DFT results

[HSE06 on r2SCAN geometries] amorphous InGaO_x (In/Ga = 3/1), O atom (bonded to 3 In and 1 Ga at 2.04 to 2.18 Å), pristine, quenched model 7 (remark: such values missed their lab check; a learned potential made the glass): ¹⁷O C_Q = 1.19 MHz
[HSE06 on r2SCAN+rVV10 geometries] polar orthorhombic ZrO2 (space group Pca2_1) with 6.25% of the cations replaced by La and 6.25% by Ta, (001) film, 0% biaxial strain, Zr28La2Ta2O64 SQS cell, homogeneous polarization switching with polar and spacer layers interchanged: calculated energy band gap (at the transition state) = 5.49 eV
[rev-vdW-DF2] the reaction Rh(EtCp)(chd)* → Rh(chd)* + (EtCp)* on Rh(211) precovered with 1.1 (EtCp) per nm², 1.78 nm² cell, chd: 1,3-cyclohexadiene (remark: DFT didn't follow the whole path): rhodium-carbon distance in the activated complex (bond being broken) = 2.31 angstrom, absolute value of the transition-state imaginary frequency, frozen slab = 41 1/cm, total net Bader charge of the adsorbed species in the TS geometry = -0.30 e
[r2SCAN+rVV10 on rev-vdW-DF2 geometries] pristine AlN(10-10), ordered monolayer of the phosphonic acid C11H23O3P (R-PO(OH)2 → RPO3H* + H*, R = undec-10-enyl, H* on a surface anion), molecules packed at 4.32 per nm², 2 to a cell (remark: this kind of calculation missed its lab check; such changes were mostly too negative; protons moved, so the layer isn't quite the equation's product; the molecules pull a cation off the surface, and may etch it): ΔΦ (vacuum level shift, no band bending) = -0.92 eV
[r2SCAN+rVV10] HfF4(100), ligand transfer F* + BCl3 → Cl* + BFCl2, which hands Cl to a top Hf atom (originally bonded to 6 F; already with 2 Cl in place of as many F), 1.52 nm² cell (remark: this method missed its lab check on barriers; other bonds change too): activation energy Ea, referenced to the adsorbed state = 0.52 eV, saddle-point energy relative to the separated reactants = 0.20 eV, reverse activation barrier relative to the adsorbed products = 0.69 eV, overall barrier height with desorption, max(Ej − Ei) for state j after state i = 0.69 eV
[r2SCAN meta-GGA] cubic aluminium antimonide [F-43m], fully relaxed (111)[-1-12] shear deformation: interatomic distance of the most elongated Al-Sb neighbor pair at 17.5% applied shear strain = 2.714 angstrom, interatomic distance of the most elongated Al-Sb neighbor pair at 21% applied shear strain = 2.735 angstrom, interatomic distance of the most elongated Al-Sb neighbor pair at 24.5% applied shear strain = 2.763 angstrom, interatomic distance of the most elongated Al-Sb neighbor pair at 28% applied shear strain = 2.795 angstrom, interatomic distance of the most elongated Al-Sb neighbor pair at 31.5% applied shear strain = 2.832 angstrom
[rev-vdW-DF2] low-cristobalite SiO2(101) (single-silanol coverage: 4.9 nm⁻²), band of the O-H stretch of weakly hydrogen-bonded OH bonded to Si (the lower in wavenumber of 2 such; 2 modes per cell) at the reacting site before the step O-H* + SiMe3(NEt2) → O-SiMe2(NEt2)* + CH4, 1.6 nm² surface cell: average bond length for the stretching mode = 0.981 angstrom
[PBEsol at r2SCAN's lattice] ordered Hf0.5Zr0.5O2 [Pc], complex of a Mg-for-Hf substitution and a N-for-O substitution, polar orthorhombic phase, Hf and Zr in alternate (001) planes, charge +3, at a 3-fold site of O, C1 symmetry, local vibrational mode: the highest of 3 (remark: its lab check passed, but had no case like this): harmonic wavenumber ν̃ = 1273 1/cm
[HSE06 hybrid DFT] baddeleyite (zirconium oxide), Mo-for-Zr substitution, charge 0, spin 1, about C1 symmetry, nucleus: Zr with 7 O at 2.05 to 2.28 Å, 3.43 Å from the atom with the most spin (remark: hardly checked against measurements for such a metal; the isotropic part is numerically unsure by about 3 MHz; the isotropic part lacks core polarization): ⁹¹Zr isotropic hyperfine coupling constant = -4.81 MHz
[RPBE] S at the coincidence interface of Mo(110) with N-terminated WC-type TaN(0001), one solute atom per 1.05 nm², matched at 15:14 surface cells, rotated by 0.4°, TaN strained by 1.4% and -0.7% (remark: the same calculation in r2SCAN missed its lab check; an idealized interface, with no sites tried inside the TaN; the fracture surfaces are metastable): ΔW_sep per solute atom (Rice-Wang), solute on the Mo fracture surface, negative for embrittlement = -3.81 eV
[r2SCAN+rVV10] free-standing (010) slab of monoclinic (P21/c) HfO2 with 5 cation layers, clean surface (remark: not checked against measurements; the k-mesh can miss a band edge): bulk-referenced electron affinity (average of the two surfaces) = 3.68 eV
[r2SCAN meta-GGA] Al substituting for Ni at the coincidence interface of NiAl(110) with N-terminated wurtzite AlN(000-1), most stable site, one antisite atom per 0.93 nm², matched at 8:11 surface cells, rotated by 12.4°, AlN strained by 3.7% and -2.7% (remark: an idealized interface, with no sites tried inside the AlN): r_min(Al-Ni), measured from the antisite atom = 2.40 angstrom, nearest-neighbor Al-Al separation around the Al antisite = 2.66 angstrom, Bader partial charge of the Al antisite defect atom = 1.95 e, volume of the Voronoi cell centred on the Al antisite atom = 12.1 Å³